Calculated properties

Formula & Space group & Functional & Remark & Formation energy referenced to the I4/mmm phases of Nb₃Se₂ and Nb₃S₂ [meV per atom] \\
\hline
Nb3SeS & Cmcm & MACE-MPA-0 (machine-learned potential) & doubtful: it includes the strain energy of another functional's geometry & -13.97 \\